Computed values

Compound; Symmetry; Functional; Highest principal refractive index at 532 nm
trigonal NaLi2Ca3Mg3SbAs2Te3; P31m, trigonal; r²SCAN with the gap of HSE06, with independent particles; 3.08
Ba3Zr2O7; I4/mmm; r²SCAN with the gap of HSE06, with independent particles; 2.07
monoclinic Pb4Hf3TiO12; Pm, monoclinic; r²SCAN with the gap of HSE06, with independent particles; 2.44
monoclinic SnTa2O6; C2/c, monoclinic; r²SCAN with the gap of HSE06, with independent particles; 2.56